DFT results

| Formula | Space group | Case | Functional | Remark | ¹⁷O HFC principal value A$_{ii}$ (lowest in magnitude) [MHz] | ¹⁷O HFC principal value A$_{ii}$ (second largest in magnitude) [MHz] | ¹⁷O principal hyperfine coupling constant (largest in magnitude) [MHz] | Core-polarisation term of the isotropic ¹⁷O HFCC [MHz] |
|---|---|---|---|---|---|---|---|---|
| baddeleyite-type HfO$_{2}$ | - | Sc incorporated on the Hf sublattice neighboring a Cu interstitial defect, charge -1, spin 1/2, about C1 symmetry, nucleus: O with 4 Hf at 2.12 to 2.30 Å, 2.9 Å from the atom with the most spin | HSE06 | this charge is never the stable one | -7.32 | -7.50 | -29.9 | 5.54 |
| β-Ga$_{2}$O$_{3}$ | - | Fe incorporated on the Ga sublattice neighboring Si incorporated on the Ga sublattice, charge +1, spin 5/2, on the Ga site with 4 O at a mean 1.84 Å and the Ga site with 6 O at a mean 2.00 Å, about Cs symmetry, nucleus: O with 3 Ga at 1.87 to 2.09 Å and 1 Fe at 2.12 Å, 2.12 Å from the atom with the most spin, mean of 2 alike | HSE06 | - | -6.82 | -7.06 | -14.5 | 1.84 |
| alpha-Al$_{2}$O$_{3}$ | R$\bar{3}$c | Co incorporated on the Al sublattice, charge -1, spin 3/2, about C3 symmetry, nucleus: O with 3 Al at 1.81 to 1.92 Å and 1 Co at 1.97 Å, 1.97 Å from the atom with the most spin, mean of 3 alike | HSE06 | - | -9.82 | -11.0 | -19.2 | 1.93 |
| m-ZrO$_{2}$ | - | Co incorporated on the Zr sublattice, charge 0, spin 5/2, about C1 symmetry, nucleus: O with 1 Co at 2.06 Å and 3 Zr at 2.13 to 2.24 Å, 2.06 Å from the atom with the most spin | HSE06 | - | -7.24 | -8.39 | -16.6 | 2.26 |
| MgO | Fm-3m | Li on Mg's site next to Ti on Mg's site, charge 0, spin 1/2, about Cs symmetry, nucleus: O with 1 Ti at 2.05 Å, 4 Mg at 2.06 to 2.11 Å and 1 Li at 2.21 Å, 2.05 Å from the atom with the most spin | HSE06 | - | 5.37 | 6.29 | -8.07 | 2.17 |
| HfSiO$_{4}$ | I4$_{1}$/amd | Si-on-Hf antisite neighboring Ti incorporated on the Hf sublattice, charge -1, spin 1/2, about Cs symmetry, nucleus: O with 1 Si at 1.63 Å, 1 Ti at 2.11 Å and 1 Hf at 2.23 Å, 2.11 Å from the atom with the most spin, mean of 2 alike | HSE06 | - | 3.32 | 4.31 | 4.74 | -0.65 |
| cubic Y$_{2}$O$_{3}$ | - | Hf incorporated on the Y sublattice, charge 0, spin 1/2, on the Y site with 6 O at a mean 2.28 Å, about C1 symmetry, nucleus: O with 4 Y at 2.21 to 2.29 Å, 4.47 Å from the atom with the most spin | HSE06 | - | -10.9 | -11.3 | -21.8 | 2.23 |
| alpha-quartz SiO$_{2}$ | - | Zr incorporated on the Si sublattice neighboring a Cu interstitial defect, charge 0, spin 1/2, about C1 symmetry, nucleus: O with 2 Si at 1.63 to 1.64 Å and 1 Cu at 2.13 Å, 2.13 Å from the atom with the most spin | HSE06 | this charge is never the stable one | -25.3 | -25.4 | -31.7 | 1.03 |
| wurtzite ZnO | - | Cu incorporated on the Zn sublattice neighboring Si incorporated on the Zn sublattice, charge +2, spin 1/2, about C1 symmetry, nucleus: O with 1 Cu at 1.89 Å and 3 Zn at 1.96 to 2.01 Å, 1.89 Å from the atom with the most spin | HSE06 | - | -21.7 | -21.8 | -73.0 | 13.6 |
| HfZrO$_{4}$ | Pc | Ta incorporated on the Hf sublattice neighboring the O vacancy, polar orthorhombic phase, Hf and Zr in alternate (001) planes, charge 0, spin 1/2, on the O site with 2 Hf and 2 Zr at a mean 2.19 Å, about C1 symmetry, nucleus: O with 2 Zr at 2.02 to 2.18 Å and 1 Hf at 2.08 Å, 3.5 Å from the atom with the most spin | HSE06 | - | -9.36 | -9.46 | -17.1 | 1.79 |
| rutile GeO$_{2}$ | P4$_{2}$/mnm | Cu incorporated on the Ge sublattice, charge 0, spin 3/2, about Cs symmetry, nucleus: O with 2 Ge at 1.85 Å and 1 Cu at 1.95 Å, 1.95 Å from the atom with the most spin, mean of 2 alike | HSE06 | - | -20.1 | -22.1 | -42.6 | 6.13 |